Calculations on the reaction Cu(hfac)(cod)* → Cu(cyclo[CCH2CH2CHCHCH2CH2CH])(hfac)* + H* on Al-terminated θ-CuAl2(001) precovered with 21.9 Cu per nm² (1.83 nm² cell, cod: 1,5-cyclooctadiene, hfac: hexafluoroacetylacetonate) with rev-vdW-DF2 (remark: the surface itself rearranges; counts from the reactant's rearranged layer; the layer is metastable) yield a breaking C-H bond distance at the TS of 1.74 Å, a modulus of the imaginary harmonic frequency of the transition structure on a rigid slab of 928 cm^-1, a Bader charge on the adsorbate in the transition state (net) of -0.69 e and a change in forward activation energy on including zero-point energy of -0.18 eV.
With rev-vdW-DF2, we obtain for the reaction cyclo[C(CH2O)CHCHCHCH]* + O* → cyclo[C(CHO)CHCHCHCH]* + OH* on Rh(100) a breaking C-H bond distance at the TS of 1.35 Å, a r(H···O) of the newly forming bond in the transition structure of 1.27 Å, a modulus of the imaginary harmonic frequency of the transition structure on a rigid slab of 1467 cm^-1, a Bader charge on the adsorbate in the transition state (net) of -1.09 e and a change in forward activation energy on including zero-point energy of -0.16 eV.
With rev-vdW-DF2, we obtain for the reaction Co(acac)2* → Co(CH3C(O)CHC(CH2)O)(acac)* + H* on Co/Si-terminated CoSi(100) precovered with 6.4 Cl per nm² (1.56 nm² cell, acac: acetylacetonate) a breaking C-H bond distance at the TS of 1.66 Å, a modulus of the imaginary harmonic frequency of the transition structure on a rigid slab of 671 cm^-1, a Bader charge on the adsorbate in the transition state (net) of -0.13 e and a change in forward activation energy on including zero-point energy of -0.13 eV.